* 3C-SiC (F-43m), Al on C's site, charge +3, 2 unpaired electrons, Al relaxed off the site, like an interstitial beside a vacancy: r2SCAN meta-GGA aluminum–carbon separation (3 closest C atoms neighbouring Al or its initial position) 2.06 angstrom, spring constant for stretching between aluminum and each of the 3 closest carbon atoms adjacent to it or to its initial position 4.8 eV/Å², aluminum–silicon separation (3 closest Si atoms neighbouring Al or its initial position) 2.28 angstrom, spring constant for stretching between aluminum and each of the 3 closest silicon atoms adjacent to it or to its initial position 10.8 eV/Å², aluminum–silicon separation for the 4th closest Si in the combined coordination environment of Al and its unrelaxed site 3.48 angstrom, Al–Si bond-stretching force constant (4th closest Si atom among the neighbours of Al and of its original site) 0.4 eV/Å²